Compound  Symmetry  Theory  Heat of formation [eV/atom]
YCrO3  R-3c, #167  r²SCAN+U  -3.17
LiMnH4P4O14  P-1, #2  r²SCAN+U+rVV10  -2.07
Sr3NiOs2O9  P-3m1, #164  r²SCAN+U  -2.17
NiPtGe  P4/nmm  r2SCAN  -0.37